First-principles data

1T-PdTe₂(0001) grown on rhombohedral RbErS₂(0001)
functional: r2SCAN+rVV10
smallest cross-interface atomic separation: 3.81 angstrom
interfacial dipole energy: 3.13 eV